- ordered KAgSi0.5Ge0.5O3 (space group C2): DFT-PBEsol (remark: doubtful: the cell and its end members may not have kept one structure) energy relative to the composition-weighted average of KAgSiO3 and KAgGeO3 in their C2/c forms 3.333 meV/atom